Calculated properties

PET-OMAD-S (machine-learned potential) predicts that Sr6Te2S3Se (C2, #5) has a bulk modulus of 41 GPa.
PBEsol gives BaPb2SrO4 (P4/mmm, #123) an E_f of -1.85 eV/atom.